Calculated properties

At the r2SCAN meta-GGA level, a substitutional Pd impurity at the Na site in sodium aluminum lead oxide (NaAlPb₂O₆) (R3, No. 146) (substitution level 1/4) shows a substitutional energy of 3.3 eV.

According to r²SCAN+rVV10, a substitutional Ti impurity at the Zr site in orthorhombic lead zirconium oxide (substitution level 1/8) (remark: doubtful: it includes the strain energy of another functional's geometry) has a substitutional energy of 1.1 eV.

At the HSE06 hybrid DFT level, a (100)-oriented surface of Ti-Ta compound Ti₂Ta₅ (I4/mmm, No. 139) (6.5 Å thick) shows a DOS near EF (about ±0.2 eV) of 0.774 states/eV per atom.

At the r2SCAN meta-GGA level, a substitutional Ir impurity at the Pt site (site 2 of 3) in monoclinic Pt₃Si (substitution level 1/24) shows a length of lattice vector a of 7.699 angstrom, a unit-cell parameter b of 7.838 angstrom, a unit cell dimension c of 5.385 angstrom, an average distance from the impurity site to the 12 nearest atoms of 2.785 angstrom and a change in average atomic volume of -0.333 %.

According to DFT-LDA, the (110) surface of MnCo4 (I4/m) (11.6 Å film) has a net magnetization of 1.8 μ_B/atom.

According to DFT-LDA, Y5GaAl4 (P4/mmm) has a calculated bandgap energy of 0.0 eV.

According to HISS, a (010)-oriented surface of barium bismuth oxide (Ba₅Bi₂O₂) (C2/m, No. 12) (5.5 Å thick) has a calculated bandgap energy of 0.2 eV.

According to HSE06 hybrid DFT, a substitutional Ga impurity at the Ge site in yttrium aluminum germanide (Y₃Al₄Ge₂) (P31m, No. 157) (substitution level 1/6) has a substitutional energy of 0.2 eV.

At the HSE06 hybrid DFT level, a substitutional Pt impurity at the Ni site in zirconium nickel phosphide (Zr₄NiP) (P4/mcc, No. 124) (25% Pt doping) shows a DOS near EF (about ±0.4 eV) of 0.643 states/eV per atom.

At the r2SCAN meta-GGA level, the (100) surface of MnGa3 (P42/mnm) (9.2 Å film) (remark: doubtful) shows a workfunction of 4.0 eV.

At the r²SCAN+rVV10 level, a neutral vacancy on the O sublattice in C1 F1 K1 Mn1 O3 (P6̄c2, No. 188) (supercell size: 42 atoms) (remark: not the ground state) shows a net spin magnetic moment per cell of 30 Bohr magnetons and a largest on-site spin moment of 4.360 Bohr magnetons.

At the r2SCAN meta-GGA level, a (110)-oriented surface of Sr-Zr-Pt compound SrZrPt₂ (P4/mmm, No. 123) (4.8 Å thick) shows a calculated bandgap energy of 0.0 eV.

According to rSCAN, a neutral S antisite on the Mo site in a sheet of tungsten molybdenum sulfide (WMoS₄) (pure-element reservoirs, 24-atom supercell) (remark: doubtful: it includes the strain energy of another functional's geometry) has a formation energy of 6.8 eV.

At the HSEsol level, a substitutional Pd impurity at the Ni site in barium titanium nickel phosphide (BaTiNiP₂) (I4̄m2, No. 119) (substitution level 1/5) shows a calculated width of the largest electronic gap close to EF of 0.313 eV and a calculated energy separation between the highest filled and lowest empty states of 0.313 eV.

According to r²SCAN+SOC, a neutral vacancy on the Ir sublattice in W-Ru-Ir compound W₂Ru₃Ir₃ (P6̄m2, No. 187) (pure-element reservoirs, 24-atom supercell) (remark: doubtful: it includes the strain energy of another functional's geometry) has a formation energy of 3.7 eV.

According to PET-MAD-S 1.6 (machine-learned potential), a (101̄1)-oriented surface of calcium zinc antimonide (CaZn₂Sb₂) (P3̄m1, No. 164) (6.8 Å thick) has a surface energy of 0.4 J/m².